Simulation summary

* ordered HgS0.25Se0.5Te0.25 (P-4m2), with the lattice vectors of Cd4SSe2Te: PET-MAD-S 1.6 (machine-learned potential) (remark: without LO-TO splitting) ω_max(Γ) 228 cm-1
* Cu2HgCl2Br2 (C2): HSE06 average volume per atom 27 Å3/atom
* Na2Ga2OSe3 (C2): r2SCAN static ε_r 10
* NiBi2 (C2/m), +2.4% uniaxial strain parallel to [001]: PBEsol (remark: without LO-TO splitting) ω_max(Γ) 218 cm-1